NbWTi2O8 in Pm by LDA -> formation enthalpy -3.0 eV per atom
ordered In$_{0.5}$Ga$_{0.5}$S$_{0.5}$Se$_{0.5}$ in P6$_{3}$mc, sheet, 1 ML by MACE-MPA-0+D3(BJ) (machine-learned potential) -> formation enthalpy -0.5 eV per atom
ZrPt$_{2}$Se$_{3}$Te$_{3}$ in Cm by PET-OMat-S (machine-learned potential) (remark: doubtful: it includes the strain energy of another functional's geometry) -> formation enthalpy -0.6 eV per atom
alpha-gallium germanium telluride by PBE+D3(BJ) -> formation enthalpy -0.2 eV per atom